First-principles data

At the r2SCAN+rVV10 level, the reaction As-As + H2O → As-OH + H-As of one molecule with one As-As bond in As₂Se₃ in non-crystalline form (at one 2.52 Å bond picked for a low transition state, with the attacked As bonded to 2 Se and 1 As, and the leaving As to 2 Se and 1 As at angles of 86° and 96° to the bond, in the product) (remark: a learned potential made the glass; other bonds change too) shows a r(As_attacked···As_leaving) of 3.17 Å, a distance between the attacked As and the O of the molecule of 1.83 Å, a distance between the attacking molecule's oxygen and the transferring hydrogen of 4.57 Å and an interatomic distance between the departing As and the migrating H of 1.53 Å.